tetragonal FeTlRb$_{2}$O$_{4}$ (I$\bar{4}$, no. 82)
functional: r2SCAN
remark: not the ground state
magnetization M: 0.6 μB/atom